Simulation summary

isolated system of one neutral barium atom and one neutral gold atom, lowest electronic state found, relative to the separated-atom limit | scalar-relativistic CCSD(T) (remark: not checked against measurements) | interatomic potential energy U(r) at r = 0.45 Å 6451.6 eV | interatomic potential energy U(r) at r = 0.5 Å 4676.6 eV | interatomic potential energy U(r) at r = 0.6 Å 2609.1 eV | interatomic potential energy U(r) at r = 0.7 Å 1508.6 eV | interatomic potential energy U(r) at r = 0.8 Å 915.1 eV | interatomic potential energy U(r) at r = 0.9 Å 570.8 eV
isolated system of one neutral cobalt atom and one neutral germanium atom, lowest electronic state found, relative to the separated-atom limit | scalar-relativistic PBE0 (remark: not checked against measurements) | interatomic potential energy U(r) at r = 1.2 Å 35.27 eV | interatomic potential energy U(r) at r = 1.3 Å 21.24 eV | interatomic potential energy U(r) at r = 1.4 Å 12.60 eV | interatomic potential energy U(r) at r = 1.5 Å 6.971 eV | interatomic potential energy U(r) at r = 1.6 Å 3.271 eV | interatomic potential energy U(r) at r = 1.8 Å -0.483 eV